First-principles data

Formula, Case, Theory, Remark, C_Q(¹⁷O) [MHz], Quadrupole asymmetry parameter η
low-density a-InGaZnO4 (ρ = 4.75 g/cm³), "O atom (of a hydroxyl; neighbours Zn at 2.11 Å (which has 3 O), In at 2.16 Å (5 O), Ga at 2.28 Å (5 O); H at 0.965 Å; 0.97 Å from the defect) at interstitial H (charge -1; as a hydroxyl; nearest metals Zn at 2.6 Å, In at 2.7 Å, Ga at 2.7 Å, Zn at 2.8 Å and Ga at 2.9 Å)", LAK on r2SCAN geometries, "such values missed their lab check; a learned potential made the glass; metals trap two of the electrons, and in HSE06 such forms are almost never as stable as charge +1; includes a lasting rearrangement of the glass", -7.09, 0.58